Q: What does DFT-HSE06 give for tetragonal BaRuIrGe₂ (space group I-4m2)?
A: The near-Fermi-level density of states (DOS, window half-width ≈ 0.2 eV) is 0.302 states/eV per atom, the G_H is 60.80 GPa, the VRH Young's modulus is 143.6 GPa, the C11 is 207.4 GPa, the C12 is 59.34 GPa and the C13 is 36.60 GPa.

Task: estimate the WC result for orthorhombic YAu (space group Cmcm).
Answer: near-Fermi-level density of states (DOS, window half-width ≈ 0.2 eV) 0.734 states/eV per atom and average band velocity magnitude at E_F 3.700 10⁵ m/s

Q: What does DFT (LDA) give for rhombohedral BaSrPtGa (space group R3m) (remark: doubtful: it relaxed to a cell whose proportions differ from the given one's by over 8%)?
A: The near-Fermi-level density of states (DOS, window half-width ≈ 0.2 eV) is 0.809 states/eV per atom and the average band velocity magnitude at E_F is 3.687 10⁵ m/s.

Q: What does LAK give for Ge (space group P-62m)?
A: The near-Fermi-level density of states (DOS, window half-width ≈ 0.2 eV) is 0.459 states/eV per atom.

Task: estimate the DFT-PBEsol result for hexagonal La₂AgNiSb₂ (space group P-6m2).
Answer: near-Fermi-level density of states (DOS, window half-width ≈ 0.2 eV) 0.924 states/eV per atom, G_H 31.73 GPa, VRH Young's modulus 84.01 GPa, C11 143.5 GPa, C12 86.71 GPa and C13 56.12 GPa

Q: What does DFT-r2SCAN give for hexagonal Zr₃Ag₂PdAl₃ (space group P-62m)?
A: The near-Fermi-level density of states (DOS, window half-width ≈ 0.2 eV) is 0.452 states/eV per atom.

Task: estimate the r²SCAN+rVV10 result for orthorhombic SrSe₄ (space group Cmmm).
Answer: near-Fermi-level density of states (DOS, window half-width ≈ 0.2 eV) 0.498 states/eV per atom

Q: What does DFT-PBEsol give for hexagonal Sc₂AsTe (space group P6₃/mmc) (-3% (0001) biaxial strain, out-of-plane dimension fixed)?
A: The near-Fermi-level density of states (DOS, window half-width ≈ 0.2 eV) is 0.484 states/eV per atom, the elastic strain energy is 23.86 meV atom⁻¹ and the average in-plane normal stress (+ tensile, − compressive) is -6.203 GPa.

Q: What does DFT-PBEsol give for CoSi (space group Immm) (on the lattice of RuSi)?
A: The near-Fermi-level density of states (DOS, window half-width ≈ 0.2 eV) is 0.737 states/eV per atom, the average band velocity magnitude at E_F is 2.607 10⁵ m/s, the DOS spin polarization near E_F is -12.05 % and the maximum site-projected spin moment is 0.211 μB.

Task: estimate the DFT-HSE06 result for tetragonal ordered MnIn₀.₅Al₀.₅ (space group P4/mmm) (in the unit cell of Mn₂InGa).
Answer: near-Fermi-level density of states (DOS, window half-width ≈ 0.2 eV) 0.363 states/eV per atom, DOS spin polarization near E_F -16.11 % and maximum site-projected spin moment 4.314 μB

Task: estimate the DFT-HSE06 result for tetragonal WRu₂Ni (space group I4/mmm).
Answer: near-Fermi-level density of states (DOS, window half-width ≈ 0.2 eV) 0.770 states/eV per atom and average band velocity magnitude at E_F 5.184 10⁵ m/s

Task: estimate the AM05 result for ZnSnBi2 (space group R3m).
Answer: near-Fermi-level density of states (DOS, window half-width ≈ 0.2 eV) 0.166 states/eV per atom and average band velocity magnitude at E_F 5.948 10⁵ m/s

Task: estimate the DFT-HSE06 result for orthorhombic Ag₈CuNi (space group Cmmm) (+3% (001) biaxial strain, out-of-plane dimension fixed).
Answer: near-Fermi-level density of states (DOS, window half-width ≈ 0.2 eV) 0.249 states/eV per atom, elastic strain energy 17.00 meV atom⁻¹ and average in-plane normal stress (+ tensile, − compressive) 5.071 GPa

Task: estimate the DFT-PBEsol result for WC-type molybdenum mononitride.
Answer: near-Fermi-level density of states (DOS, window half-width ≈ 0.2 eV) 0.531 states/eV per atom and average band velocity magnitude at E_F 6.425 10⁵ m/s

Q: What does DFT-r2SCAN give for tetragonal BaAg₂Sn₂ (space group I4/mmm)?
A: The near-Fermi-level density of states (DOS, window half-width ≈ 0.2 eV) is 0.351 states/eV per atom.

Task: estimate the DFT-HSE06 result for tetragonal TiNb₂N (space group P4/nmm).
Answer: near-Fermi-level density of states (DOS, window half-width ≈ 0.2 eV) 0.474 states/eV per atom

Q: What does OFR2 give for Zr3AlC (space group Pm-3m) (on the lattice of Ti3AlC)?
A: The near-Fermi-level density of states (DOS, window half-width ≈ 0.2 eV) is 0.316 states/eV per atom.

Task: estimate the DFT (LDA) result for rhombohedral In₂CoNiSb₂ (space group R3m) (+1% (10-10) biaxial strain, out-of-plane dimension fixed).
Answer: near-Fermi-level density of states (DOS, window half-width ≈ 0.2 eV) 0.420 states/eV per atom

Task: estimate the HISS result for rhombohedral Zr₂B (space group R3m).
Answer: near-Fermi-level density of states (DOS, window half-width ≈ 0.2 eV) 0.414 states/eV per atom

Q: What does DFT-r2SCAN give for orthorhombic NbWTi₂Si₄ (space group Pmm2)?
A: The near-Fermi-level density of states (DOS, window half-width ≈ 0.2 eV) is 0.488 states/eV per atom.

Q: What does DFT-HSE06 give for tetragonal LuSbS (space group I4/mmm)?
A: The near-Fermi-level density of states (DOS, window half-width ≈ 0.2 eV) is 0.042 states/eV per atom.

Task: estimate the rSCAN result for tetragonal RuPt (space group P4/mmm).
Answer: near-Fermi-level density of states (DOS, window half-width ≈ 0.2 eV) 1.343 states/eV per atom and average band velocity magnitude at E_F 5.065 10⁵ m/s

Q: What does r²SCAN+SOC give for Nb5Hf (space group C2/m) (-0.5% uniaxial strain along [100])?
A: The near-Fermi-level density of states (DOS, window half-width ≈ 0.2 eV) is 1.419 states/eV per atom.

Task: estimate the r²SCAN+rVV10 result for tetragonal ordered PdAl₀.₅Ga₀.₅ (space group P4/mmm).
Answer: near-Fermi-level density of states (DOS, window half-width ≈ 0.2 eV) 0.305 states/eV per atom and average band velocity magnitude at E_F 9.905 10⁵ m/s